crystal	symmetry	case	method	remark	result
(0001) surface of β-Si3N4 bearing 6.0 NH2 and 6.0 NH per square nanometer	-	band of the antisymmetric N-H stretch of NH2 bonded to Hf (one mode per cell) at the reacting site before the step N-Hf(NH2)(NMe2)2* + NH3 → N-Hf(NH2)2(NMe2)* + HNMe2 (earlier: Hf(NMe2)4 binds at N-H and loses NMe2 as HNMe2, then NH3 replaces the grafted group's NMe2 with NH2, releasing HNMe2), lateral cell size 1.5 nm²	r2SCAN+rVV10	not checked against measurements	out-of-plane IR intensity per cell 0.2 km/mol
monoclinic ZrO2	-	complex of a Ga dopant on a Zr site and a Nb dopant on a Zr site, charge -1, spin 1/2, about C1 symmetry, nucleus: O with 3 Zr at 2.15 to 2.27 Å and 1 Nb at 2.19 Å, 2.19 Å from the atom with the most spin	PBEsol on HSE06 geometries	-	¹⁷O hyperfine coupling (Axx + Ayy + Azz)/3 2.32 MHz; ¹⁷O dipolar hyperfine coupling T (A∥ = a_iso + 2T) -3.81 MHz; e²qQ/h for ¹⁷O -1.08 MHz; N↑ − N↓ in the atom's Voronoi cell 0.038 electrons
α-cristobalite SiO2(101) slab bearing 4.9 single silanols (≡Si-OH) per square nanometer of surface	-	band of the twist of CH2 bonded to C and O (the lower in wavenumber of 2 such; one mode per cell) at the reacting site after the step O-HfCl3* + glycol → O-HfCl2(OCH2CH2OH)* + HCl (earlier: HfCl4 binds at O-H and loses Cl as HCl), lateral cell size 1.6 nm²	rev-vdW-DF2	such values missed their lab check in r2SCAN+rVV10; the product may have lower forms	ν̃_harm 1206 cm⁻¹
cyclo[CH2CH2CH2CH2CH2CH2](ads) → cyclo[CH2CH2CH2CH2CH2CH](ads) + H(ads) on Si/Ti-terminated TiSi2(131) (C54 structure, axes a < b < c)	-	-	optB88-vdW//rev-vdW-DF2	the same calculation in rev-vdW-DF2 missed its lab check	activation energy (Ea) relative to the adsorbed reactant state 0.96 eV; saddle-point energy with respect to the gaseous reactant 0.06 eV
ferroelectric orthorhombic HfO2	-	Ti dopant on a Hf site, charge -1, spin 1/2, about C1 symmetry, nucleus: Ti with 7 O at 2.03 to 2.39 Å, part of the defect and with the most spin	PBEsol on HSE06 geometries	the electron may be partly the host's own	N↑ − N↓ in the atom's Voronoi cell 0.847 electrons
a-In-Zn-O (cation ratio In:Zn = 1:2)	-	O atom (bonded to 1 In and 3 Zn; 3.45 Å from the defect) at interstitial H (charge +1; as a hydroxyl; nearest metals Zn at 2.3 Å, Zn at 2.4 Å, Zn at 2.6 Å, Zn at 2.6 Å and Zn at 2.6 Å)	HSE06 on r2SCAN geometries	such values missed their lab check; a learned potential made the glass	NQCC C_Q for ¹⁷O 1.79 MHz
Cu	Fm-3m	Br trapped at a vacancy, Br next to 12 Cu	RPBE on rescaled r2SCAN geometries	not checked against measurements; the small cell strains the interstitial, raising its energy	Eb of interstitial Br to the vacancy (no ZPE, Eb > 0 for attraction) 3.82 eV; vacancy trap binding energy for the bromine interstitial (attraction positive, r2SCAN ZPVE included) 3.83 eV
Pt(111) (clean surface)	-	ordered monolayer of the phosphonic acid C6H7O3P (R-PO(OH)2 → RPO3* + H2, R = phenyl), 4.28 molecules/nm², 2 per cell	rev-vdW-DF2	this kind of calculation missed its lab check	molecular layer thickness, taken as the vertical distance from the uncoated surface's top atom to the layer's top atom, H not counted 7.1 Å